DFT results

hydroxylated α-cristobalite SiO$_2$(101) with 4.9 single silanols per nm², reaction O-TaCl4* + GeH4 → O-TaHCl3* + GeH3Cl (ligand swap with a co-reactant; following O-H* + TaCl5 → O-TaCl4* + HCl; the grafted Ta is bonded to one O and one OH of the surface), 1.63 nm² surface cell; RPBE//r2SCAN+rVV10 (remark: not checked against measurements); reactant adsorption energy (negative if bound) 0.07 eV; E$_{rxn}$ (separated products vs. separated reactants) 0.26 eV; ΔE$_{rxn}$ from the separated reactants to the separated products, at the most favourable site found 0.39 eV; reaction energy excluding product desorption (separated reactants to adsorbed products) 0.68 eV; E$_{des}$ (product) -0.42 eV
otherwise hydrogen-terminated Si(110) surface, reaction GeCl4(g) → GeCl3* + Cl* (dissociative adsorption) at two bonded surface atoms (bare Si and bare Si), 1.25 nm² surface cell; RPBE//r2SCAN+rVV10 (remark: not checked against measurements); reactant adsorption energy (negative if bound) 0.23 eV; reaction energy relative to the separated reactants -1.75 eV
clean Si(001)-2×1, reaction BH3(g) → BH2* + H* (dissociative adsorption; BH2 goes to the Ge atom and H to the Si atom) at neighbouring atoms of two dimers in one row (bare Si and bare Ge), 2.36 nm² cell; r2SCAN+rVV10 (remark: not checked against measurements); reactant adsorption energy (negative if bound) -2.18 eV; reaction energy relative to the separated reactants -1.42 eV
otherwise H-covered 4H-SiC(000-1) with bilayer steps, reaction AlCl3(g) → AlCl2* + Cl* (dissociative adsorption; AlCl2 goes to the Si atom and Cl to the C atom) at an atom of a step's edge and a top atom bonded to it (bare Si and bare C), 2.62 nm² cell; RPBE//r2SCAN+rVV10 (remark: not checked against measurements); reactant adsorption energy (negative if bound) -2.16 eV; reaction energy relative to the separated reactants -0.09 eV